First-principles data

Q: What does r2SCAN+U give for iron oxide (Fe9O14) in P2_1/c?
A: The net magnetic moment μ is 0.00 μ_B/atom.

Task: estimate the r2SCAN+U result for Al2ScCu2KSi2O12 in P-1.
Answer: ΔEf -2.57 eV atom⁻¹

Q: What does DFT-r2SCAN give for the (001) surface of α-YSF in P4/nmm?
A: The surface formation energy is 0.52 J m-2.

Task: estimate the DFT-r2SCAN result for Li3Cd2SbO6 in Fddd.
Answer: shear modulus of elasticity 53 GPa and elastic modulus 135 GPa

Task: estimate the DFT-HSE06 result for Cs2TeCl2F4 in C2/c.
Answer: computed minimum direct energy gap 4.52 eV and computed band gap including spin-orbit coupling 4.41 eV

Q: What does r2SCANh give for TaTi8Si15O47N in P1?
A: The density is 3.43 g/cm^3 and the decomposition energy (negative if stable) is 39 meV per atom.

Task: estimate the r2SCAN+rVV10 result for InCdSrNaS4 in P2/m.
Answer: volume 22.2 Å³ per atom

Q: What does DFT-r2SCAN give for Pt2As3 in R-3c?
A: The bulk modulus B0 is 133 GPa.

Task: estimate the DFT-r2SCAN result for a (132)-oriented surface of Sn2InCuCo2Ta2Ti in Imm2 (ISPIN = 1) (remark: may be polar).
Answer: surface formation energy 2.21 J m-2

Q: What does DFT-r2SCAN give for Y6Dy9H4O15F11 in Cm (remark: 4f levels left out)?
A: The computed energy gap is 4.68 eV.

Task: estimate the DFT-HSE06 result for MgAl3As3Te in Pca21.
Answer: computed minimum direct energy gap 2.39 eV, computed band gap including spin-orbit coupling 2.26 eV, density 3.78 g/cm^3 and decomposition energy (negative if stable) 47 meV per atom

Q: What does DFT-HSE06 give for calcium lanthanum manganese oxide (Ca2La2Mn2O9) in P321?
A: The volume is 12.9 Å³ per atom.

Q: What does DFT-r2SCAN give for holmium rhenium boride (HoReB4) in Pbam?
A: The ΔEf is -0.67 eV atom⁻¹.

Task: estimate the DFT-r2SCAN result for MnCo2Ir7 in Pm.
Answer: volume 13.6 Å³ per atom

Q: What does DFT-r2SCAN give for the (001) surface of ScTa2C3 in Immm?
A: The surface formation energy is 1.57 J m-2.

Task: estimate the DFT-r2SCAN result for V2Mo4N7 in P63/mcm.
Answer: net magnetic moment μ 0.00 μ_B/atom

Q: What does DFT-r2SCAN give for BiOSe in I4/mmm?
A: The volume is 20.7 Å³ per atom.

Task: estimate the r2SCAN+rVV10 result for Zn5Te4S in Imm2.
Answer: shear modulus of elasticity 27 GPa and elastic modulus 69 GPa

Q: What does DFT-HSE06 give for bismuth vanadium oxide (Bi24V2O41) in P222?
A: The computed energy gap is 2.80 eV.

Q: What does DFT-r2SCAN give for TaMnGa4Al2 in P-4m2?
A: The net magnetic moment μ is 0.00 μ_B/atom.

Q: What does r2SCAN+U give for tungsten molybdenum oxide (WMoO6) in P-6?
A: The bulk modulus B0 is 45 GPa.

Task: estimate the r2SCAN+rVV10 result for Be3Zn4H4Te5 in P1.
Answer: volume 20.0 Å³ per atom

Task: estimate the DFT-HSE06 result for Rb2PtH4 in P42/mnm.
Answer: computed energy gap 4.45 eV

Q: What does DFT-r2SCAN give for Pd3GeSb2 in Pnma?
A: The density is 9.08 g/cm^3, the decomposition energy (negative if stable) is 54 meV per atom, the cohesive energy Ec is 3.91 eV atom⁻¹ and the DOS at the Fermi level is 0.39 per eV per atom.